Calculated properties

r2SCAN ΔSCF on r2SCAN+rVV10 geometries gives a surface Rh atom (bonded to 9 Rh, and to Cl and Mo of the adsorbate; 0.2 Å above the adsorbate-free surface's top heavy atom; one of 2 alike) beside the adsorbed product of the step MoCl5 → MoCl4* + Cl* on adsorbate-free Rh (111) facet (adsorbed at a surface density of 1.01 × 10¹⁴ per cm²) (remark: its lab check passed, but had no case like this; the product may have lower forms) a core-level Rh 3d5/2 binding energy (from the Fermi level, calibrated to one measured line) of 306.97 eV, a core-level Rh 3d5/2 binding-energy shift (relative to the substrate's own line) of -0.25 eV, an initial-state part of the Rh 3d5/2 shift (relative to the substrate's own line) of -0.32 eV and a final-state (screening) part of the Rh 3d5/2 shift (relative to the substrate's own line) of 0.07 eV.